Simulation summary

| Compound | Space group | System | Theory | Remark | Result |
|---|---|---|---|---|---|
| SnHf2SiO8 | I-4m2, no. 119 | neutral tin vacancy (V_Sn), 48-atom cell | PBEsol | - | net magnetic moment of the simulation cell (spin only) 4 μB; maximum spin magnetic moment on a single atom 0.662 μB |
| Zr2CS MAX phase | P63/mmc | N substituting for S, 25% N | rSCAN | doubtful: the average over energy may be far from the value at the Fermi level itself, and can even change the other way | near-Fermi-level density of states (DOS, window half-width ≈ 0.4 eV) 0.223 states/eV per atom |
| Hg3AsSe3SI | P63mc, no. 186 | two-dimensional structure, 3 layers | GLLB-SC | - | calculated direct band gap 1.665 eV |
| Ge2As2Te5 | P-3m1, no. 164 | neutral germanium vacancy (V_Ge), 36-atom cell, from the pure elements | rev-vdW-DF2 | doubtful | formation energy E_f 0.42 eV |
| Pb10S8TeSe | P-1, no. 2 | - | PBE | doubtful | electron band mass 0.15 m₀ |
| Mo2WTaN4 | P3m1, no. 156 | neutral molybdenum-on-tantalum antisite defect (Mo_Ta), 32-atom cell | PBEsol | - | near-Fermi-level density of states (DOS, window half-width ≈ 0.4 eV) 0.333 states/eV per atom |
| ScCuSe2 (110) | I-42d, no. 122 | 8.0 Å film | PBE | doubtful: it includes the strain energy of another functional's geometry | γ_surf 0.26 J m-2 |
| IrVO4 (100) | Cmmm, no. 65 | 9.4 Å film | LDA | - | average nearest-neighbor distance ⟨d_NN⟩ 1.877 Å; slab thickness d between the centres of the outermost atoms 8.921 Å; minimum interatomic distance 1.739 Å |